Simulation summary

Task: estimate the LDA result for the S(Te) defect (site 3 of 3) in Ag₂SnTe₃ (Cc) (1 in every 18 substituted).
Answer: energy of substitution -0.70 eV

Q: What does HSE06 give for the Li(Ga) defect in Mo₂Ga₂C (P6₃/mmc) (1 in every 16 substituted)?
A: The energy of substitution is 1.19 eV.

Task: estimate the r²SCAN result for the Pt(Bi) defect (6-fold site) in pilsenite (Bi₄Te₃) (R3̄m) (1 in every 16 substituted).
Answer: energy of substitution 0.96 eV

Q: What does optPBE-vdW give for As substituting for Sn in Cu2ZnSnS4 (I-42m) (1 in 4) (remark: doubtful: it includes the strain energy of another functional's geometry)?
A: The energy of substitution is 1.40 eV.

Q: What does r2SCAN+rVV10 give for Zn substituting for Tl (4-fold site) in Tl4ZrS4 (C2/m) (1 in 12)?
A: The energy of substitution is 1.05 eV.

Task: estimate the BEEF-vdW result for the Al(Sn) defect in ordered Sn₀.₂₅Ge₀.₇₅ (R3̄m) (1 in every 8 substituted) (remark: doubtful: it includes the strain energy of another functional's geometry).
Answer: energy of substitution -0.02 eV

Q: What does GAM give for the Na(Hf) defect in YHfIr₂ (P4/mmm) (1 in every 8 substituted)?
A: The energy of substitution is 3.05 eV.

Q: What does r²SCAN give for the K(Sr) defect (next to 4 Rh and 4 Si) in ordered SrRhGe₀.₅Si₀.₅ (P4mm) (1 in every 8 substituted)?
A: The energy of substitution is 1.24 eV.

Q: What does r²SCAN give for the Y(La) defect in rhombohedral LaCuO₃ (1 in every 8 substituted)?
A: The energy of substitution is 0.42 eV.

Task: estimate the OFR2 result for the Cu(Ag) defect in SrAg₂Al₃ (P6/mmm) (1 in every 12 substituted) (remark: doubtful: it includes the strain energy of another functional's geometry).
Answer: energy of substitution 0.05 eV

Task: estimate the r²SCAN result for the Mo(Re) defect (site 2 of 3) in Cs₄Re₆Se₁₃ (C2/c) (1 in every 12 substituted).
Answer: energy of substitution -0.16 eV

Task: estimate the PBEsol result for the Se(S) defect (site 3 of 3) in Sc₆GeS₅ (C2/m) (1 in every 20 substituted).
Answer: energy of substitution 0.67 eV

Task: estimate the r2SCAN+D3(BJ) result for Be substituting for Ge in rutile GeO2 (P42/mnm) (1 in 16) (remark: doubtful: it includes the strain energy of another functional's geometry).
Answer: energy of substitution 3.30 eV

Q: What does PBEsol give for Y substituting for Sc (next to 12 Al, 1 Hf and 3 Sc) in Sc3HfAl8 (R3m) (1 in 12)?
A: The energy of substitution is -0.07 eV.

Task: estimate the PBEsol result for the Ru(Cu) defect in B2 PdCu (1 in every 16 substituted).
Answer: energy of substitution 1.38 eV

Task: estimate the r²SCAN result for the Ca(Mg) defect in MgRhSb (F4̄3m) (1 in every 8 substituted).
Answer: energy of substitution -0.24 eV

Task: estimate the HSE06 result for a vanadium dopant on a Ti site in Sc₂TiInO (P4/mmm) (1 in every 6 substituted) (remark: doubtful).
Answer: energy of substitution -0.21 eV

Q: What does r²SCAN give for the Fe(Ni) defect (site 3 of 4) in MoNi₉Al₂ (P4/mmm) (1 in every 36 substituted)?
A: The energy of substitution is 0.60 eV.

Task: estimate the SevenNet-l3i5 (machine-learned potential) result for Nb substituting for Zr (site 2 of 3) in Zr3S2Te4 (P3m1) (1 in 12) (remark: doubtful: it includes the strain energy of another functional's geometry).
Answer: energy of substitution 1.41 eV

Q: What does vdW-DF3-opt1 give for the Mg(Cu) defect in CaLaCuSe₂Te (Cmcm) (1 in every 6 substituted)?
A: The energy of substitution is -0.29 eV.

Q: What does r²SCAN give for the Zr(Bi) defect in mullite-type Bi₂Al₄O₉ (1 in every 4 substituted)?
A: The energy of substitution is -3.34 eV.

Q: What does LDA give for the Pb(Ti) defect in corundum-type Ti₂O₃ (1 in every 16 substituted) (remark: doubtful: it includes the strain energy of another functional's geometry)?
A: The energy of substitution is 6.01 eV.

Task: estimate the r²SCAN result for the Se(Te) defect in ordered Hg₀.₅Zn₀.₅S₀.₅Te₀.₅ (P6₃mc) (1 in every 8 substituted).
Answer: energy of substitution -0.37 eV

Q: What does GAM give for the Nb(Ta) defect (site 4 of 4) in Ta₄Cr₂C₃ (P3m1) (1 in every 16 substituted) (remark: doubtful: it includes the strain energy of another functional's geometry)?
A: The energy of substitution is 0.18 eV.

Q: What does MACE-MPA-0 (machine-learned potential) give for the Cd(Au) defect in Zr₂AuAg (I4/mmm) (1 in every 8 substituted)?
A: The energy of substitution is 0.86 eV.

Q: What does r²SCAN give for Al substituting for Sn (site 2 of 2) in SnSi3 (P3m1) (1 in 8)?
A: The energy of substitution is -0.17 eV.

Q: What does vdW-DF-C09 give for the Sr(Ca) defect (8-fold site) in Ca₄MgAg₅ (P4/mmm) (1 in every 16 substituted) (remark: doubtful: it includes the strain energy of another functional's geometry)?
A: The energy of substitution is 0.20 eV.

Task: estimate the r2SCAN+SOC result for Pb substituting for Bi in Ti6NbBi (Amm2) (1 in 4) (remark: doubtful: it includes the strain energy of another functional's geometry).
Answer: energy of substitution 0.00 eV

Q: What does HSE06 give for the Cu(Fe) defect in Fe₂MnSnN (P4/mmm) (1 in every 12 substituted) (remark: doubtful: the cell isn't fully relaxed)?
A: The energy of substitution is -0.23 eV.

Task: estimate the PET-OMat-S (machine-learned potential) result for the Sc(In) defect in β-InSe (P6₃/mmc) (1 in every 16 substituted) (remark: doubtful: it includes the strain energy of another functional's geometry).
Answer: energy of substitution -1.26 eV

Task: estimate the GAM result for the Br(S) defect (site 2 of 2) in Zn₃S₂Se (P4̄m2) (1 in every 16 substituted) (remark: doubtful: it includes the strain energy of another functional's geometry).
Answer: energy of substitution 1.60 eV

Q: What does rMS-RPBEl give for the Al(Ge) defect (next to 6 Cu and 3 Rh) in CuRhGe (P6̄2m) (1 in every 9 substituted) (remark: doubtful: it includes the strain energy of another functional's geometry)?
A: The energy of substitution is -0.33 eV.